{"formula": "V3Ba5O12F(0001)", "sg": "P6_3/m", "case": "a half-occupied layer of Ba termination above 3 O", "xc": "r2SCAN meta-GGA", "filled surface states above valence top [eV]": 0.16, "tensile surface stress averaged over directions [N/m]": 0.2}
{"formula": "rubidium erbium copper sulfide RbEr2Cu3S5", "sg": "Cmcm", "case": "(001)-oriented surface, a half-occupied layer of RbCuS termination above S", "xc": "r2SCAN meta-GGA", "remark": "4f levels left out", "filled surface states above valence top [eV]": 0.41, "tensile surface stress averaged over directions [N/m]": 0.2}
{"formula": "erbium copper tin sulfide Er3CuSnS7", "sg": "P6_3", "case": "(11-20)-oriented surface, Er termination above Er and 3 S", "xc": "r2SCAN meta-GGA", "remark": "4f levels left out", "filled surface states above valence top [eV]": 0.16, "empty surface states below conduction bottom [eV]": 0.25, "tensile surface stress averaged over directions [N/m]": -0.5}
{"formula": "gadolinium copper oxide GdCuO2", "sg": "R-3m", "case": "(01-15)-oriented surface, a half-occupied layer of Cu termination above GdO2", "xc": "r2SCAN meta-GGA", "filled surface states above valence top [eV]": 0.15, "empty surface states below conduction bottom [eV]": 0.87, "tensile surface stress averaged over directions [N/m]": 1.0}
{"formula": "calcium ferrite-type Al2CaO4(101)", "sg": "Pnma", "case": "O (out of AlO) termination above a half-occupied layer of O, Al (out of AlO) and Ca", "xc": "r2SCAN meta-GGA", "filled surface states above valence top [eV]": 1.58, "empty surface states below conduction bottom [eV]": 0.38, "tensile surface stress averaged over directions [N/m]": 0.9}
{"formula": "CrBr3", "sg": "R-3", "case": "(10-17) surface, ending in Br over Br, Br, Cr, Br and Cr", "xc": "r²SCAN+U+rVV10", "filled surface states above valence top [eV]": 0.28, "empty surface states below conduction bottom [eV]": 0.37, "tensile surface stress averaged over directions [N/m]": 0.0}
{"formula": "orthorhombic-I ZrO2(001)", "sg": "Pbca", "case": "O termination above O and Zr", "xc": "r2SCAN meta-GGA", "filled surface states above valence top [eV]": 0.50, "tensile surface stress averaged over directions [N/m]": 0.1}
{"formula": "magnesium nickel oxide Mg2NiO3", "sg": "Immm", "case": "(101)-oriented surface, MgO termination above NiO", "xc": "r²SCAN+U", "filled surface states above valence top [eV]": 0.23, "empty surface states below conduction bottom [eV]": 0.94, "tensile surface stress averaged over directions [N/m]": 1.7}
{"formula": "CdLiCsP2O7(210)", "sg": "Pmc2_1", "case": "a half-occupied layer of O termination above a half-occupied layer of Cs2Li4O4, a half-occupied layer of O and O", "xc": "r2SCAN meta-GGA", "filled surface states above valence top [eV]": 1.33, "empty surface states below conduction bottom [eV]": 0.42, "tensile surface stress averaged over directions [N/m]": -0.3}
{"formula": "strontium lanthanum phosphide Sr3LaP3", "sg": "P2_13", "case": "(100)-oriented surface, a half-occupied layer of P termination above SrLa", "xc": "r²SCAN+rVV10", "filled surface states above valence top [eV]": 0.12, "empty surface states below conduction bottom [eV]": 0.12, "tensile surface stress averaged over directions [N/m]": 0.4}
{"formula": "magnesium vanadium oxide MgV2O6", "sg": "C2/c", "case": "(110)-oriented surface, O (out of VO) termination above V (out of VO) and O", "xc": "r2SCAN meta-GGA", "filled surface states above valence top [eV]": 0.32, "tensile surface stress averaged over directions [N/m]": 0.6}
{"formula": "SrYSi4N7", "sg": "P63mc", "case": "(11-20) surface, ending in N (out of SiN2) over SiN (out of SiN2) and SrYSi2N3", "xc": "r2SCAN meta-GGA", "filled surface states above valence top [eV]": 0.27, "empty surface states below conduction bottom [eV]": 0.27, "tensile surface stress averaged over directions [N/m]": 0.2}